Computed values

crystal	symmetry	system	theory	average outward displacement of the defect's nearest neighbors [Å]	maximum change in position of a host atom [Å]
orthorhombic CsKPdBr₄ (cesium potassium palladium bromide)	Pmmm	neutral K monovacancy (V_K), 28-atom cell	PBE	0.096	0.115
Sn3N4	P31c	neutral Sn vacancy (site 1 of 2), 28-atom cell	PBEsol	-0.007	0.535
TaNb3Sb4	Pmm2	neutral Nb-on-Ta antisite, 32-atom cell	PBEsol	-0.003	0.006
hexagonal Na₂CuTiS₄ (sodium copper titanium sulfide)	P6̄m2	neutral Cu antisite on the S site (Cu_S) (next to 3 Cu), 32-atom cell	PBEsol	0.434	0.624
monoclinic Ni-Pt-Cd-Al compound NiPtCd₂Al₈	P2/m	neutral Cd monovacancy (V_Cd) (site 2 of 2), 24-atom cell	PBEsol	-0.298	0.541
orthorhombic Ca₃Al₂Ge₂ (calcium aluminum germanide)	Immm	neutral Ca monovacancy (V_Ca) (7-fold site), 35-atom cell	PBE	-0.049	0.429
trigonal TiCoSi (titanium cobalt silicide)	P31m	neutral Co antisite on the Si site (Co_Si) (next to 6 Co and 3 Ti), 27-atom cell	PBE	-0.059	0.244
WMo3Se3Te5	Pm	neutral Te vacancy (site 3 of 5), 24-atom cell	PBE+D3(BJ)	-0.025	0.095